DFT results

| compound | space group | functional | computed distance of the quasiparticle gap (G₀W₀ with SOC) from 2.3 eV [eV] |
|---|---|---|---|
| rhombohedral CdLi4P2 | No. 160 | derived from G0W0 from r²SCAN (with r²SCAN's spin-orbit coupling added) | 0.26 |
| Na4HgP2 | R-3m | derived from G0W0 from r²SCAN (with r²SCAN's spin-orbit coupling added) | 0.24 |